DFT results

formula	space group	case	functional	remark	ionization potential [eV]
KCuCl2	R-3m	(11-20) surface, 9.7 Å film	r2SCAN	-	5.30
monoclinic lithium orthoantimonate (1 1 0) surface	P2/c	t_film = 7.6 Å	PBEsol	-	4.61
ZrTaN3	Pnma	(100) surface, 11.4 Å film	r2SCAN+rVV10+SOC	-	5.75
hexagonal barium bromide (10-10) surface	P-62m	t_film = 7.3 Å	r2SCAN	-	7.39
rhombohedral B4P2AsSb (11-20) surface	R3m	t_film = 8.4 Å	vdW-DF2	-	5.39
RuInO4	P2/c	(001) surface, 5.2 Å film	HSE06	not the ground state	6.54
Cs2Ga2As2O	-	thin (110)-oriented layer, approximately 8 Å thick, indexed in the unit cell of the ordered structure	TASK	-	2.95
RhNbO4	-	thin (001)-oriented layer, slab thickness of about 13 Å, indexed in the ordered cell, O atoms nearest the surface replaced with Se	HSE06	-	5.94
orthorhombic Ag3PTe4 (1 0 0) surface	Pmn21	t_film = 13.0 Å	HSE06	-	4.84
monoclinic Ga3Al2As4Sb (0 1 0) surface	Cm	t_film = 4.1 Å	HSE06	-	5.72
trigonal Li2BaSrSb2 (11-20) surface	P-3m1	t_film = 9.7 Å	LDA	-	3.57
tin sesquioxide	-	bismuth-for-tin substitution (Bi_Sn) (6-fold site) in a sheet, 1-in-12 replacement	r2SCAN+D3(BJ)-ATM	doubtful	5.80
monoclinic SrScCuTe3 (0 1 0) surface	P21/m	t_film = 8.4 Å	LDA	-	5.01
cubic CaSnF6 (0 0 1) surface	Fm-3m	t_film = 12.7 Å	HSE06	-	10.88
orthorhombic Cd4HgS5 (1 0 0) surface	Imm2	t_film = 8.3 Å	HSE06	-	6.50
ScOI	-	sheet	optB88-vdW	-	5.93
trigonal AlSnO3 (10-11) surface	P-31m	t_film = 10.8 Å	mBEEF	-	7.06
monoclinic PdP2S6	C2	isolated sheet, 2L	v2-sregTM	-	6.27
TlAlPo2	I4/mcm	(101) surface, 5.4 Å film	r2SCAN	-	4.89
monoclinic barium tellurate (0 0 1) surface	P21/c	t_film = 13.5 Å	MGGAC	-	5.74
tetragonal BaLaFeO4 (1 0 0) surface	I4mm	t_film = 9.4 Å	HSE06	-	3.46
monoclinic Na2Cu2ZrS4 (0 0 1) surface	C2/m	t_film = 19.5 Å	mBEEF	-	2.96
monoclinic YMoN3 (1 1 0) surface	P21/m	t_film = 6.0 Å	LDA	-	5.84
monoclinic PtSe2Br2	C2/m	isolated sheet, 3L	r2SCAN+rVV10	-	6.27